First-principles data

- wurtzite aluminium nitride, Os replacing Al, charge -1, spin 1, about C3v symmetry, nucleus: N with 3 Al at 1.87 Å and 1 Os at 2.17 Å, 2.17 Å from the atom with the most spin: DD-PBE0 on HSE06 geometries ¹⁴N Fermi contact hyperfine constant -1.07 MHz, nitrogen-14 anisotropic hyperfine parameter (A∥ − a)/2 -0.47 MHz, ¹⁴N nuclear quadrupole coupling constant 1.94 MHz, Voronoi atomic spin population ρ 0.028 electrons